Computed values

| crystal | space group | case | theory | remark | result |
|---|---|---|---|---|---|
| 2H-WSe2 | P63/mmc | Ti on W's site, 2H polytype, at the measured lattice, charge 0, atom: W with 6 Se at 2.51 to 2.53 Å, 3.3 Å from the defect | HSE06 ΔSCF on r²SCAN geometries | such values missed their lab check, which had only other elements; the ground state's spin is unsure | W 4f core-level shift relative to the perfect crystal -0.22 eV |
| ZrHfO4 | Pc, no. 7 | O interstitial paired with a W substitutional on Hf, polar orthorhombic phase, Hf and Zr in alternate (001) planes, charge +2, on the O site with 2 Zr at 2.04 to 2.16 Å and 1 Hf at 2.13 Å, atom: W with 7 O at 1.86 to 2.14 Å, part of the defect | r²SCAN ΔSCF | such values missed their lab check, which had only other elements | W 4f binding energy minus that of tungsten substituting for hafnium in charge state +2 -0.08 eV; initial-state W 4f binding-energy shift with respect to the W_Hf defect with charge +2 -0.06 eV; final-state screening term in ΔE_B(W 4f) relative to W_Hf(q = +2) -0.02 eV |